Y6SbTe3S2 (space group C2/m, no. 12), (010)-oriented surface, 12.3 Å film by HSE06 hybrid DFT (remark: doubtful: it includes the strain energy of another functional's geometry) → surface energy γ 0.93 J/m2
La2SnO5 (space group Pbam, no. 55) by MACE-MPA-0 (machine-learned potential) → heat of formation -2.91 eV/atom